First-principles data

formula & system & theory & remark & result & lab value \\
\hline
Ca3BiN (100) on top of HfO2 (001) [Pbca] & - & r2SCAN+rVV10 with HSE06 band edges & - & valence offset (film less substrate) 4.05 eV; conduction offset (film less substrate) -1.25 eV & - \\
AgAlO2 (10-10) on top of Ba2ZnAs2 (110) & - & r2SCAN+rVV10 with HSE06 band edges & - & valence offset (film less substrate) -2.80 eV; conduction offset (film less substrate) -1.04 eV & - \\
KTaO3/KTaxNb1−xO3 (x = 0.25) heterojunction on GdScO3(001) & - & a dielectric-dependent hybrid with spin–orbit coupling & this method failed a lab check: barrier for electrons & electron barrier from the first layer into the second -0.591 eV & - \\
P6/mmm AlB2(10-11) on Fd-3m ZnGa2O4(110) & - & r2SCAN+rVV10 with HSE06 band edges & this method failed a lab check: a barrier's change between two metals on one substrate & electron barrier 0.75 eV; hole barrier 3.67 eV & - \\
InxGa1−xAs (x = 0.375)/InxAl1−xAs (x = 0.375) heterojunction on InP(001) & - & HSE06 with spin–orbit coupling & - & electron barrier from the first layer into the second 0.675 eV; hole barrier from the first layer into the second 0.335 eV; calculated first layer's gap 0.602 eV; calculated second layer's gap 1.611 eV & - \\
AlTi4N3 (0001)/ZnTe (100) interface & - & r2SCAN+rVV10 & - & shortest distance across 2.60 Å; interface dipole 1.07 eV & - \\
HfS3 (001) on top of NaYS2 (0001) & - & r2SCAN+rVV10 with HSE06 band edges & - & valence offset (film less substrate) -1.28 eV; conduction offset (film less substrate) -2.53 eV & - \\
AlAs1−xPx (x = 0.5)/AlAs1−xPx (x = 0.8125) heterojunction on AlAs0.1875P0.8125(001) & - & HSE06 with spin–orbit coupling & - & electron barrier from the first layer into the second -0.045 eV; hole barrier from the first layer into the second 0.226 eV; calculated first layer's gap 1.964 eV; calculated second layer's gap 2.146 eV & - \\
Bi(0001) on V-ended SrVO3(001) (cubic perovskite structure) & - & r2SCAN+rVV10 & - & work of separation 0.49 J/m²; work of adhesion (at most twice the metal's surface energy) 0.49 J/m²; contact angle 55 degrees; spacing 2.87 Å & - \\
Pnnm RuSb2(101) on I4/mmm CaO2(001) & - & r2SCAN+rVV10 & - & work of separation 1.73 J/m²; shortest distance across 1.91 Å; interface dipole 0.09 eV & - \\
P6/mmm YGa2(0001) on Fm-3m Rb2Se(111) & - & r2SCAN+rVV10 & this method failed a lab check: work of separation & work of separation 0.63 J/m² & - \\
Ge/AlxGa1−xAs (x = 0.0625) heterojunction on Ge(110) & - & HSE06 with spin–orbit coupling & - & hole barrier from the first layer into the second 0.627 eV; calculated first layer's gap 0.716 eV; calculated second layer's gap 1.378 eV & - \\
Ru4Si3 (001)/LiF (100) interface & - & r2SCAN+rVV10 & this method failed a lab check: work of separation & work of separation 0.40 J/m² & - \\
Fm-3m ScSe(100) on Pnma GeSe(100) & - & r2SCAN+rVV10 & - & shortest distance across 2.80 Å; interface dipole -0.77 eV & - \\
Ia-3 Y2O3(110) on Fd-3m Si(110) & - & r2SCAN+rVV10 with HSE06 band edges & - & valence offset (film less substrate) -3.89 eV; conduction offset (film less substrate) 0.68 eV & the interface of Si with Y2O3: valence band offset 1.6 eV (in size, film, XPS), conduction band offset 3.3 eV (in size, film, XPS) \\
Pm-3m SrMg(100) on R-3m KLaO2(10-14) & - & r2SCAN+rVV10 & - & shortest distance across 1.99 Å; interface dipole 2.38 eV & - \\
crystalline TiWC2 on a-ZrO2, with 2 interfacial O atoms per nm² & - & r2SCAN with HSE06 band edges & a learned potential made the glass; doubtful & hole barrier 3.20 eV & - \\
PbSnO3/LaxY1−xScO3 (x = 0.5) heterojunction on La0.5Y0.5ScO3(001) & - & a dielectric-dependent hybrid with spin–orbit coupling & this method failed a lab check: barrier for electrons & electron barrier from the first layer into the second 2.752 eV & - \\
palladium substitution for cobalt at the type B interface between CoSi2(111) and Si(111) & 1.95×10¹⁴ cm⁻² & DFT-HSE06 & an idealized interface; the same calculation in r2SCAN failed its lab check & electron barrier 0.53 eV; hole barrier 0.63 eV & - \\
CoAl (110)/N-terminated tungsten carbide-structured TaN (10−12) interface & - & r2SCAN+rVV10 & - & work of separation 2.46 J/m²; work of adhesion (at most twice the metal's surface energy) 2.46 J/m²; contact angle 95 degrees; spacing 1.45 Å & - \\
ScAlN2 (100) [wurtzite (11-20)]/PbZrO3 (011) interface & - & r2SCAN+rVV10 & - & work of separation 1.96 J/m²; shortest distance across 1.75 Å; interface dipole 0.40 eV & - \\
LiO (10-10) on top of Rb2S3 (110) & - & r2SCAN+rVV10 with HSE06 band edges & - & valence offset (film less substrate) -1.01 eV; conduction offset (film less substrate) 0.96 eV & - \\
PtTe–monolayer arsenene interface & - & r2SCAN+rVV10 with HSE06 band edges & this method failed a lab check: a barrier's change between two contacts, against spectra & electron barrier 1.105 eV; hole barrier 1.00 eV & - \\
Ba3P2O8 (0001)/Bi2Te2S (0001) interface & - & r2SCAN+rVV10 & - & work of separation 0.24 J/m²; shortest distance across 3.54 Å; interface dipole -0.27 eV & - \\
NiTiO3 (0001) on top of InAs (111)A & - & r2SCAN+rVV10 with HSE06 band edges & - & valence offset (film less substrate) -2.59 eV; conduction offset (film less substrate) 1.29 eV & - \\
HgxMg1−xTe (x = 0.5)/InSb heterojunction on InSb(110) & - & HSE06 with spin–orbit coupling & this method failed a lab check: barrier for electrons & electron barrier from the first layer into the second -0.355 eV & - \\
cubic GaN (110) covered by LiPb (11-20) & - & r2SCAN+rVV10 with HSE06 band edges & this method failed a lab check: a barrier's change between two metals on one substrate & electron barrier 1.01 eV; hole barrier 1.99 eV & - \\
AlxGa1−xAs (x = 0.3125)/ZnSe1−xTex (x = 0.0625) heterojunction on Ge(110) & - & HSE06 with spin–orbit coupling & - & hole barrier from the first layer into the second 0.678 eV; calculated first layer's gap 1.719 eV; calculated second layer's gap 2.186 eV & - \\
Y on a-HfO2 & - & r2SCAN with HSE06 band edges & a learned potential made the glass; doubtful & hole barrier 4.562 eV & - \\
polar orthorhombic ZrO2 (210) covered by WC (11-20) & - & r2SCAN+rVV10 with HSE06 band edges & this method failed a lab check: a barrier's change between two metals on one substrate & electron barrier 1.37 eV; hole barrier 4.13 eV & - \\
I4/mmm WSi2(110) on P41212 TeO2(110) & - & r2SCAN+rVV10 & - & shortest distance across 1.71 Å; interface dipole 0.25 eV & - \\
TiGe2 (111)/ZnCl2 (100) interface & - & r2SCAN+rVV10 & - & shortest distance across 2.47 Å; interface dipole -1.36 eV & - \\